Crystal, Symmetry, Case, Method, Remark, Theoretical bandgap [eV], experiment
CdGeI4, C2/m, -, evGW0@PBEsol, -, 2.90, -
NbWMo4, Cmmm, -, WC, -, 0.00, -
tetragonal Pb4HgS3Se2, I4mm, -, DFT-HSE06, -, 0.00, -
tetragonal BaAl4, I4/mmm, -1.5% (001) biaxial strain, SCAN, -, 0.00, -
tetragonal Ca2Ir4ZnSi3, P-4m2, -, DFT-HSE06, -, 0.00, -
6H-ZnS, -, +2% (10-10) biaxial strain, DFT-r2SCAN, -, 2.50, "unstrained ZnS (6H, P63mc): band gap 3.84 eV"
rhombohedral Ga7As6Sb, R3m, "ε_biax = +3% in the (0001) plane, all other strains zero", DFT-r2SCAN, -, 0.00, -
hexagonal ordered Nb2In0.5Ga0.5C, P-6m2, -2.4% (0001) biaxial strain, revTPSS, -, 0.00, -
trigonal ScGe2SbTe5, P3m1, under 1 GPa pressure, GW (G0W0 from HSE06), doubtful, 0.59, -
rhombohedral HfSn3S7Se, R3m, -0.8% (0001) biaxial strain, M06-2X, -, 3.97, -
monoclinic W2Nb2C3, C2/m, fixed Ta2Nb2C3 cell, PBEsol+DMFT, -, 0.00, -
monoclinic TlKIn2O2, Cm, under 2 GPa pressure, DFT-HSE06, -, 0.00, -
monoclinic HgGeTe, C2/m, under 1.5 GPa pressure, DFT-PBEsol, -, 0.00, -
Cd2B2SiO7, P-421m, -, DFT-HSE06, -, 4.88, -
tetragonal PtIn3, I4/mmm, -, DFT-HSE06, -, 0.00, -
orthorhombic CdPb4SeTe4, Imm2, -, DFT-HSE06, -, 1.31, -
trigonal Mo2ReS4Se2, P3m1, -, HSE06+D3(BJ), -, 0.00, -
TaCoGe2, P4/nmm, -, HSEsol, -, 0.00, -
monoclinic K2PdCd2Cl8, C2/m, -, DFT-PBEsol, -, 1.81, -
monoclinic Ag2CdSiS3Te, Cm, +0.8% (001) biaxial strain, WC, -, 0.40, -
orthorhombic B5P2AsSb2, Imm2, -, r²SCAN+D3(BJ), -, 0.61, -
Zr3Ru, Pm-3n, -, TASK, -, 0.00, -
In3Y3RhCuZn, P-62c, -, MS-B86bl, -, 0.00, -
orthorhombic ordered Ga0.5Al0.5P0.5As0.5, Pmm2, under 6 GPa pressure, M08-SO, -, 3.48, -